Crystal	Symmetry	Method	Calculated band gap [eV]	measured
GaPt	Pm-3m, No. 221	GGA-PBEsol	0.00	GaPt (B20, P213): band gap 0 eV (a metal, no gap)